Simulation summary

PBE+U run on FeBa2B2O6 (P2_1/c, No. 14) finished: total magnetic moment per atom = 0.36 Bohr magnetons per atom
DFT (r2SCAN) run on hexagonal iron selenide (P6_3/mmc, No. 194) finished: total magnetic moment per atom = 1.52 Bohr magnetons per atom
DFT (PBE) run on CuNiRh (I4mm, No. 107), +2% biaxial strain in the (001) plane finished: total magnetic moment per atom = 0.47 Bohr magnetons per atom
DFT (LDA) run on V2Se5 (Pbam, No. 55), at 3 GPa finished: total magnetic moment per atom = 0.01 Bohr magnetons per atom
r2SCAN+rVV10 run on PtCo (Pm-3m, No. 221) finished: total magnetic moment per atom = 1.21 Bohr magnetons per atom; vs expt.: PtCo (CuAu type, P4/mmm): saturation moment per atom 1 μB (0 K, ordered state)
DFT (LDA) run on Ni3Pt3Mn2 (P4mm, No. 99), +3% uniaxial strain along [100] finished: total magnetic moment per atom = 1.05 Bohr magnetons per atom
DFT (PBEsol) run on Co5Ge2Si3 (C2/m), +0.75% biaxial strain in the (001) plane finished: total magnetic moment per atom = 0.18 Bohr magnetons per atom
SCAN run on Co (Fm-3m) finished: total magnetic moment per atom = 1.80 Bohr magnetons per atom; vs expt.: saturation moment per atom 1.7 μB (fcc, bulk phase value)
PBE+U run on Rb3B2V3O12 (P31m, No. 157) finished: total magnetic moment per atom = 0.00 Bohr magnetons per atom
DFT (PBEsol) run on Ag3Ti (Pm-3m, No. 221) (remark: doubtful) finished: total magnetic moment per atom = 0.52 Bohr magnetons per atom
AM05 run on Ni10ZrBa (P6/mmm, No. 191), +2% biaxial strain in the (0001) plane finished: total magnetic moment per atom = 0.27 Bohr magnetons per atom
DFT (PBEsol) run on Mn2MgTe3 (P-3m1, No. 164), on the lattice of CdMn2Te3 finished: total magnetic moment per atom = 0.00 Bohr magnetons per atom